Calculated properties

amorphous HfO2 with 6.7 F per nm², C atom (bonded to 3 H and Si; one of 2 alike) of intact adsorbed SiMe2(NMe2)2, coverage 0.84 per nm²
functional: HSE06 ΔSCF on r²SCAN+rVV10 geometries
remark: not checked against measurements; one small patch, and a learned potential made the glass; the surface is metastable, as it has a lower form
C 1s core-level shift with respect to C bound to 3 H and Si in gaseous bis(dimethylamino)dimethylsilane: 0.98 eV

amorphous Al2O3 with 7.2 OH per nm², C atom (bonded to 3 H and C) of intact adsorbed BuPO3H2, coverage 0.45 per nm²
functional: PBEsol ΔSCF on r²SCAN+rVV10 geometries
remark: not checked against measurements; one small patch, and a learned potential made the glass; the surface is metastable, as it has a lower form
core-level C 1s binding-energy shift (relative to C bonded to 3 H and C in gaseous BuPO3H2): -0.84 eV

hydroxylated wurtzite ZnO(0001), with 5.6 bridging OH per nm², C atom (in C7H19N2Sn; bonded to 3 H and N; one of 4 alike) of the adsorbed product of the step O-H* + Sn(iPr)(NMe2)3 → O-Sn(iPr)(NMe2)2* + HNMe2, coverage 0.92 per nm²
functional: PBEsol ΔSCF on r²SCAN+rVV10 geometries
remark: not checked against measurements; the slab has an unscreened polarization field; the product may have lower forms
core-level C 1s binding-energy shift (relative to C bonded to 3 H and N in gaseous Sn(iPr)(NMe2)3): -1.97 eV

non-crystalline InGaZnO$_{4}$ carrying 6.9 OH per nm² of surface, C atom (in C3H10NOSn; bonded to 3 H and Sn) of the adsorbed product of the step O-SnMe(NMe2)2* + H2O → O-SnMe(NMe2)(OH)* + HNMe2 (earlier: SnMe(NMe2)3 binds at O-H and loses NMe2 as HNMe2), surface concentration Γ = 0.86 nm⁻²
functional: PBEsol ΔSCF on r²SCAN+rVV10 geometries
remark: not checked against measurements; one small patch, and a learned potential made the glass; the surface is metastable, as it has a lower form; the product may have lower forms
core-level C 1s binding-energy shift (relative to C bonded to 3 H and Sn in gaseous SnMe(NMe2)3): -0.30 eV